1. Zn₂SnO₄ (P₄₁₂₂) with Mo at 1.5×10²¹ cm⁻³ on 6.25% of Zn sites, r2SCAN cell dimensions of the dopant-free crystal, periodic neutral dopants on 6-coordinate sites with O ligands, spin-orbit effects excluded: r2SCAN (remark: not checked against measurements) Fermi velocity relative to that of the undoped band, corrected for supercell zone folding 0.96, Bloch character of the unfolded band at the Fermi energy 97 %, Mo contribution to the band at the Fermi level 2.3 %, site-projected band weight at the Fermi surface (replaced atom, before doping) 1.1 %